Calculated properties

| Compound | Space group | System | Functional | Remark | Result |
|---|---|---|---|---|---|
| Y₂RuPt₃Ga₄ | P-4m2 | neutral Y self-interstitial (Yᵢ), supercell size: 30 atoms, reference: pure elements | BEEF-vdW | doubtful: it includes the strain energy of another functional's geometry | formation energy E_f 3.23 eV |
| CuGaAl | P4/nmm | - | r²SCAN | - | calculated band gap 0.00 eV |
| Sr₂OI₂ | Ibam | substitutional S impurity at the I site (SI), 1-in-12 replacement | r2SCAN+rVV10 | - | total spin magnetic moment of the cell 1 μ_B; highest spin moment of any atom 0.647 μ_B |
| Au2Ag3Zn6 | C2/m | (100) surface, 18.7 Å film | GGA-PBEsol | - | surface energy 0.85 J m⁻² |
| RuI3 | P-31m | sheet, 1 layer | HSE06+D3(BJ) | doubtful | calculated band gap 1.08 eV |
| ZrNbSn | I4/mmm | - | GGA-PBEsol | - | bulk elastic modulus 136 GPa |
| Fe₅Co₃ | Im-3m | - | DFT-LDA | - | ΔEf 0.01 eV per atom |
| Yb₂CN₂O₂ | P-3m1 | substitutional B impurity at the C site (BC), 1-in-4 replacement | mBEEF | - | near-Fermi-level density of states (DOS, window half-width ≈ 0.4 eV) 0.290 states/eV per atom |